Computed values

At the ωB97X-D3(BJ) level, gaseous GeH2⁺ (doublet, in loosely held pieces, cation of: germylene) shows a Hirshfeld partial charge on germanium of 0.82 e, a Hirshfeld charge per H atom of 0.09 e, a Hirshfeld spin density on Ge of 0.95 and a Hirshfeld ρs per H atom of 0.02.

According to transition-state theory on optB88-vdW//r2SCAN+rVV10, the reaction Mo(NtBu)2(NMe2)2 → Mo(NtBu)2(NMe2)* + NMe2* (Mo(NtBu)2(NMe2)2 = bis(tert-butylimido)bis(dimethylamido)molybdenum) at a full inhibitor layer of pyridine (bound by pyridine → C5H4N* + ½ H2; 4.6 per nm²), less one molecule per cell, on clean Mo(110) (1.54 nm² periodic slab, gas held at 10 Pa) (remark: not checked against measurements; from a constrained structure, not a true saddle; its electronic state is in doubt; the top may be a constrained point on the way into the layer; with estimated vibrations) has a log₁₀ of the net reaction rate per surface site (s⁻¹) at 150 °C, side reactions ignored of -20.5, a log₁₀ of the net reaction rate per surface site (s⁻¹) at 250 °C, side reactions ignored of -17.8 and a log₁₀ of the net reaction rate per surface site (s⁻¹) at 350 °C, side reactions ignored of -17.2.

According to DFT-r2SCAN, a free-standing 0.47 nm diameter [110] nanowire of NiAl (Pm-3m) (6 atoms per repeat, as Al3Ni3) (remark: magnetic here, unlike the bulk, perhaps spuriously; functionals differ widely on its moments; its moments gain little, and may vanish with more k-points) has an electronic density of states at the Fermi energy, N(EF) of 0.467 states/(eV atom).

At the transition-state theory on optB88-vdW//r2SCAN+rVV10 level, the reaction [C4H9S]* + Mo(C6H6)2 → [C4H9S]Mo(C6H6)* + C6H6 at a full inhibitor layer of butanethiol (bound by BuSH → C4H9S* + ½ H2; 5.6 per nm²) on pristine (100) surface of TiN (1.78 nm² periodic slab, gas held at 10 Pa) (remark: not checked against measurements; from a constrained structure, not a true saddle; its electronic state is in doubt; the reference layer relaxed to a lower form; with estimated vibrations) shows an Arrhenius activation energy for reaction from the adsorbed state (250 °C) of 5.70 eV and a base-10 logarithm of the unimolecular rate constant from the adsorbed state in s⁻¹ at 250 °C of -42.1.

According to HSE06-D3(BJ)//r2SCAN+rVV10, the etch step (*Si)GeH2F + HF(g) + H2O(g) → *SiH + GeH2F2(g) + H2O(g) (HF breaking the last Ge-Si back bond, with H2O as the proton's relay) on (111) surface of silicon with every outermost atom terminated by a single hydrogen atom (1.15 nm² surface cell) (remark: r2SCAN+rVV10 missed its lab check on barriers) has a reaction barrier measured from the adsorbed initial state of 2.18 eV, a transition-state energy relative to the separated reactants of 1.27 eV and an activation energy of the reverse reaction starting from the adsorbed products of 1.71 eV.

According to RPBE//rev-vdW-DF2, the reaction Ti(CH3)2Cp2(g) + 3 [Al(CH3)2Cl]2(g) + 13/2 H2(g) → Al3Ti(s) + 3 Al(CH3)Cl2(g) + 2 CpH(g) + 11 CH4(g) (remark: this method missed its lab check, putting depositions too far uphill) has a ZPE-uncorrected reaction energy (electronic energies only) of -4.85 eV, a Gibbs reaction energy at 200 °C, all gases at 1 bar each of -7.59 eV, a Gibbs reaction energy at 300 °C, all gases at 1 bar each of -8.31 eV and a Gibbs reaction energy at 400 °C, all gases at 1 bar each of -8.98 eV.

According to scalar-relativistic r2SCAN, the Li + Y system (two neutral atoms in free space) (lowest-energy electronic solution found) has a highest occupied orbital eigenvalue εH at 0.8 Å of -4.01 eV, a highest occupied orbital eigenvalue εH at 0.9 Å of -3.97 eV, a highest occupied orbital eigenvalue εH at 1 Å of -3.90 eV, a highest occupied orbital eigenvalue εH at 1.1 Å of -3.85 eV, a highest occupied orbital eigenvalue εH at 1.2 Å of -3.80 eV and a highest occupied orbital eigenvalue εH at 1.3 Å of -3.77 eV.

At the harmonic transition-state theory on r2SCAN+rVV10//rev-vdW-DF2 level, the surface reaction BBB_ads → B2_ads + B_ads on NiSi(111), Ni/Si termination (remark: the same calculation in rev-vdW-DF2 missed its lab check on barriers; the surface itself rearranges; the saddle has no imaginary mode on a rigid slab; the barrier may be too low, as DFT didn't follow the whole path) shows a log₁₀ of the forward rate constant kf (s⁻¹) at 200 °C of 4.9, a log₁₀ of the forward rate constant kf (s⁻¹) at 300 °C of 6.3 and a log₁₀ of the forward rate constant kf (s⁻¹) at 400 °C of 7.3.

According to r2SCAN on HSE06 geometries, the P(Si)–V(N) center in beta-Si₃N₄ (charge -3, spin 1/2, on the N site with 3 Si at a mean 1.74 Å, about Cs symmetry, nucleus: N with 3 Si at 1.72 to 1.77 Å, 3.08 Å from the atom with the most spin, mean of 2 alike) (remark: its atoms moved far from the named sites) has a quadrupolar coupling constant CQ for nitrogen-14 of -2.40 MHz and a net spin within the atom's Voronoi cell of 0.039 electrons.

According to RPBE//rev-vdW-DF2, Ru(10-11) with adsorbed HCN (remark: the same calculation in rev-vdW-DF2 missed its lab check on binding energies) has a harmonic ΔG_ads at 200 °C, 10 Pa of -0.37 eV, a harmonic ΔG_ads at 300 °C, 10 Pa of -0.11 eV and a harmonic ΔG_ads at 400 °C, 10 Pa of 0.14 eV.

According to LAK on r2SCAN geometries, a Zn atom (bonded to 4 O; 2.45 Å from the defect) at interstitial H (charge -1; as a hydroxyl; nearest metals Ga at 2.3 Å, Ga at 2.3 Å, Zn at 2.4 Å, Zn at 2.5 Å and In at 3.2 Å) in amorphous InGaZnO4 (cooled at 270 K/ps) (remark: such values missed their lab check; a learned potential made the glass; metals trap two of the electrons, and in HSE06 such forms are almost never as stable as charge +1; includes a lasting rearrangement of the glass) has a ⁶⁷Zn NMR quadrupolar coupling parameter C_Q of 43.1 MHz.

According to rev-vdW-DF2, 6 Sb atoms clustered on an α-cristobalite SiO₂(101) surface having 4.9 single surface hydroxyls (one OH per Si) per nm² (unreacted with the surface) (remark: the same calculation in r2SCAN+rVV10 missed its lab check; the flat form isn't level) has an energy of the heaped or upright form less the flat-lying form of -1.73 eV.

At the PBEsol on r2SCAN+rVV10 geometries level, a free-standing (010) slab of polar orthorhombic (Pca21) Hf₀.₅Zr₀.₅O₂ with 8 cation layers (polar axis c, Hf and Zr in alternate planes, in-plane lattice relaxed, with areas as cut, bare) (remark: not checked against measurements) shows an E_surf (mean of both faces) of 1.79 J/m^2, a relative energy with the bulk monoclinic (P21/c) phase set to zero of 427.2 meV per cation, a bulk energy difference ΔE, parent phase minus monoclinic (P21/c) phase of 55.2 meV per cation and an abs(E_vac(top face) − E_vac(bottom face)) of 0.00 eV.

At the r2SCAN+rVV10 level, AlN:In (layered hexagonal, planarity enforced, 25% of all cation sites, alternate (0001) planes doped) (unstrained Al₃₆In₁₂N₄₈ supercell) shows a cell volume per cation of 22.15 Å³ and a unit-cell c/a ratio of 1.295.

According to DFT-r2SCAN, an O vacancy holding two H in amorphous In-Ga-Zn oxide (In:Ga:Zn = 2:1:2) (mean over sites) (remark: a learned potential made the glass; not checked against measurements; the RPA puts such levels lower in energy) has a (0/+2) transition level below the conduction band of -0.90 eV and a CTL (+2/0) depth from the CBM, including any downhill hop at each charge of -0.79 eV.

At the PBEsol ΔSCF on r2SCAN+rVV10 geometries level, a surface In atom (bonded to 5 O, and to N of the adsorbate; 1.0 Å below the adsorbate-free surface's top heavy atom) beside the adsorbed product of the step O-H* + Hf(NEtMe)4 → O-Hf(NEtMe)3* + HNEtMe on hydroxylated bixbyite In₂O₃(111) surface with 3.4 bridging OH groups per nm² (0.56 nm⁻² coverage) (remark: its lab check passed, but had no case like this; the product may have lower forms) shows a ΔBE(In 3d5/2) vs. the substrate peak of 0.02 eV.

At the harmonic transition-state theory on r2SCAN+rVV10//rev-vdW-DF2 level, TaCl₄* → TaCl₃* + Cl* on the Si-terminated TaSi₂(10-12) surface (remark: the same calculation in rev-vdW-DF2 missed its lab check on barriers; the surface itself rearranges) shows a 300 °C reverse rate constant per site at unit coverages, log10(k/s⁻¹) of 3.8.

According to r2SCAN+rVV10//PBE0-D3(BJ), the gas-phase reaction Ni(PF3)4 → Ni(PF3)3 + PF3 (remark: the same calculation in ωB97M-V missed its lab check) has a reaction enthalpy at 298 K of 176.8 kJ/mol.

At the PBEsol ΔSCF on r2SCAN+rVV10 geometries level, a surface O atom (bonded to 2 Al, and to Si of the adsorbate; accepting an H bond from O; 0.1 Å above the adsorbate-free surface's top heavy atom) beside the adsorbed product of the step O-H* + SiH2(NHtBu)2 → O-SiH2(NHtBu)* + tBuNH2 on hydroxylated α-Al₂O₃(0001) surface with 15.3 bridging OH groups per nm² (0.73 nm⁻² coverage) (remark: its lab check passed, but had no case like this; the product may have lower forms) shows an O 1s core ionization energy (relative to the vacuum level of the surface with no adsorbate, calibrated using one experimental peak) of 535.23 eV and a ΔBE(O 1s) vs. the substrate peak of 0.89 eV.

According to r2SCAN-D4/SMD//B3LYP-D4 with no outer waters, the aqueous equilibrium [Fe(CN)(H2O)5]⁺ + CN⁻ ⇌ [Fe(CN)2(H2O)4] + H2O (ligand, in any protonation state: cyanide) (remark: the same calculation in ωB97M-V/SMD missed its lab check; the method's mean absolute error on like measurements is 8.8 log units) has a decadic logarithm of the complexation constant at 25 °C of 8.4.

According to PW6B95-D3(BJ)//ωB97X-D3(BJ), the insertion channel of the gas-phase SiF₂ + SnCl₄ reaction leading to Sn(SiClF₂)Cl₃ (remark: the same calculation in ωB97M-V missed its lab check on activation energies) has an enthalpy of activation at 298 K (singlet pathway, from separated reactants) of 3.8 kJ/mol.

According to r2SCAN+rVV10, polar orthorhombic (Pca21) ZrO₂ (film orientation (111), +2% biaxial strain, lowest unconstrained path located for switching 32 formula units) has a volume per cation at the transition state of 34.42 Å³ and a theoretical bandgap (at the transition state) of 4.66 eV.

At the DD-PBE0 level, interstitial F in a non-crystalline In-Ga-Zn mixed oxide (In:Ga:Zn = 3:1:2 by moles of metal) (site of a twofold-coordinated fluoride anion at charge -1, F–Zn and F–In distances of 2.06 and 2.11 Å respectively, Fermi energy at the conduction band edge, with respect to ½F₂) (remark: a learned potential made the glass; not checked against measurements; one site in one model; includes a lasting rearrangement of the glass) shows a formation energy at charge -1 of -3.06 eV.

According to LDA on r2SCAN+rVV10 geometries, a short-circuited metal-ferroelectric-metal capacitor with (001)-oriented Pca21 HfO₂ and RuAl(110) electrodes (film: 8 cation layers, single domain, electrodes: CsCl-type RuAl strained to film, interfaces: abrupt, polarization reference: cubic fluorite) (remark: the same calculation in HSE06 missed its lab check) has a conduction-band offset from the electrode Fermi level (P away from the interface) of 1.52 eV, an n-type Schottky barrier with polarisation pointing towards the interface of 1.93 eV, a hole injection barrier at the electrode from which the polarization points away of 2.81 eV and a hole Schottky barrier height with polarization pointing toward the interface of 2.40 eV.

According to LAK on r2SCAN geometries, a Ga atom (bonded to 5 O; to 6 O without the defect; 3.74 Å from the defect) at an O vacancy (charge 0; the missing O was bonded to 1 In and 2 Ga; nearest metals Ga at 1.6 Å, Ga at 1.8 Å, In at 2.2 Å, Ga at 3.2 Å and Ga at 3.5 Å) in amorphous InGaO_x (In/Ga = 1/2) (remark: such values missed their lab check; a learned potential made the glass) has a ⁷¹Ga quadrupole coupling constant (C_Q) of -22.3 MHz.

At the DFT-HSE06 level, the hafnium–vacancy pair moving on the gallium sublattice in monoclinic Ga₂O₃ (path: the lowest for long-range travel along one line, charge -2) (remark: depends on the cell's size; not checked against measurements) shows a lowest eigenvalue of the saddle-point elastic dipole tensor relative to the orientation-averaged ground state (positive for lattice expansion) of -6.0 eV, an intermediate principal value of the saddle-point elastic dipole tensor relative to the orientation-averaged ground state (positive = expansive) of 0.7 eV and a largest eigenvalue of ΔPij = Pij(saddle) − ⟨Pij(ground state)⟩ averaged over orientations (positive for lattice expansion) of 16.5 eV.

According to RPBE//r2SCAN+rVV10, the reaction Mo(CO)6 → Mo(CO)5* + CO (neutral ligand's displacement) on hydroxylated m-HfO₂(-111) (2.3 terminal OH nm⁻², 2.3 bridging OH nm⁻²) (1.31 nm² surface cell) (remark: not checked against measurements; a more strongly bound state lies off this path; the barrier may be largely the molecule's release from another site) has an activation energy with respect to the adsorbed reactant of 1.41 eV and an overall reaction barrier, maximum energy rise from any state to a subsequent state, including product desorption of 1.90 eV.

According to PBE0-D3(BJ)//ωB97X-D3(BJ), the gas-phase dissociative ionization e⁻ + Ru(allyl)I(CO)3 → Ru(allyl)I(CO)2 + CO⁺ + 2 e⁻ (remark: not checked against measurements) has a thermochemical reaction threshold ΔE(0 K) of 15.48 eV.

According to r2SCAN+rVV10, the reaction CHO2* + H2 → HCOOH + H* at a full inhibitor layer of HCOOH (bound by HCOOH → CHO2* + ½ H2; 6.7 per nm²) on clean Cu(111) (1.48 nm² supercell) has a dTS(H–O) of the bond formed in the reaction of 1.31 Å, an interatomic H–H distance at the TS for a bond that breaks of 0.96 Å, an O-Cu interatomic distance at the TS geometry (min. of 3 bonds broken in the reaction) of 2.12 Å, a longest oxygen–copper distance in the transition state among the 3 such bonds broken in the reaction of 3.48 Å, a lower bound on the imaginary frequency along the reaction coordinate at the transition state of 886 1/cm and a zero-point energy difference between the transition state and the separated reactants of 0.06 eV.

At the r2SCAN-D4//PBE0-D3(BJ) level, the gas-phase reaction GeMe3(acac) → GeMe2(acac) + Me (acac: acetylacetonato) shows a bond-breaking enthalpy at 298 K of 211.5 kJ/mol.

According to DFT-HSE06, the V(Mg)–V(O) center in MgO (charge +1, spin 1/2, about C4v symmetry, nucleus: O with 5 Mg at 2.14 to 2.24 Å, with the most spin) has a ¹⁷O principal hyperfine coupling constant (smallest in magnitude) of 72.1 MHz, a ¹⁷O principal hyperfine coupling constant (middle by magnitude) of 72.1 MHz, a principal component of A(¹⁷O) with the largest absolute value of -282 MHz and a core contribution to the ¹⁷O Fermi contact term of 99.0 MHz.

According to r2SCAN-D4//ωB97X-D3(BJ), the gas-phase reaction e + TaF₄(NH₂) → TaF₃(NH₂) + F⁺ + 2e (remark: not checked against measurements) has a thermochemical reaction threshold ΔE(0 K) of 23.86 eV.